First-principles data

At the DFT (r2SCAN) level, Ni4IrCu intermetallic (space group No. 12) shows a N_3d(EF) of Ni in states/(eV·Ni atom) of 1.19, a N_5d(EF) of Ir in states/(eV·Ir atom) of 0.85 and a N_3d(EF) of Cu in states/(eV·Cu atom) of 0.30.